Calculated properties

At the PBE level, In3PSb2 in I-4m2 shows an E_form of -0.13 eV per atom.
At the PBEsol level, MoTi3CN in Imm2 (-1.5% uniaxial deformation along [010]) shows a computed Eg of 0.00 eV.
At the PBEsol level, TiLiTe2 in P-3m1 shows an average volume per atom of 22.3 Å³/atom.
According to PBE, 15R-ZnS in R3m (starting from R3m structure 2) has an E_form of -0.80 eV per atom. Experimentally, ZnS (phase not stated) has a formation enthalpy of -206 kJ/mol (298 K).
At the PBEsol level, a sheet of InGa5Te6 (-1.2% biaxial strain in its plane) shows a computed Eg of 1.38 eV.
According to PBE, alpha-Zr in P6_3/mmc (ε_biax = +3% in the (10-10) plane) has a DOS near EF (about ±0.2 eV) of 1.168 states/eV per atom, a mean carrier speed at the Fermi energy of 3.095 10⁵ m/s, a total energy per atom referenced to zero strain of 20.96 meV atom⁻¹ and a direction-averaged in-plane stress σip (positive for tension) of 4.464 GPa.
At the PBE level, CO2 in Fm-3m (remark: doubtful: it includes the strain energy of another functional's geometry) shows an E − E(P6222) of 2902 meV atom⁻¹.
At the bond-order (force field) level, Cd3Se2Te in Cmc21 (+1% biaxial strain in the (010) plane) shows an average volume per atom of 29.9 Å³/atom.